amorphous InGaZnO4 (cooled at 270 K/ps), O atom (neighbours Ga at 1.84 Å (which has 4 O), Zn at 1.98 Å (4 O), Zn at 2.15 Å (4 O), In at 2.20 Å (5 O)), defect-free, quenched sample 2, 1 eV broadening, energy scale calibrated to ZnO's measured peak
functional: LAK with a full core hole on r2SCAN geometries
remark: not checked against measurements; a learned potential made the glass
O K-edge XAS peak cross-section (1st of 3 peaks): 1.09 Mb
X-ray absorption cross-section σ at the 2nd of 3 O K-edge peaks: 0.89 Mb
oxygen K-edge X-ray absorption cross section at peak 3 of 3: 0.51 Mb